First-principles data

r2SCAN+rVV10 run on AlN(10-10) surface without adsorbates, reaction GeH4(g) → GeH3* + H* (dissociative adsorption; GeH3 goes to the N atom and H to the Al atom) at two bonded surface atoms (bare Al and bare N), A = 1.23 nm² per surface cell finished: net Bader charge of the reacting Al atom at the saddle point = 2.48 e, net Bader charge of the reacting N atom at the saddle point = -2.35 e, net Bader charge of the reacting Ge atom at the saddle point = 1.47 e, net Bader charge of the reacting H atom at the saddle point = -0.61 e